Within SevenNet-l3i5+D3(BJ) (machine-learned potential), Te substituting for Sb (site 3 of 4) in In6PAsSb4 in P1 (1 in 8) is found to have a substitution energy E_sub of -0.43 eV.

Rh replacing Nb in L12 Ru3Nb in Pm-3m (sublattice concentration 1/8) was studied in DFT-r2SCAN, where its DOS within ~0.4 eV of E_F equals 1.026 states/eV per atom.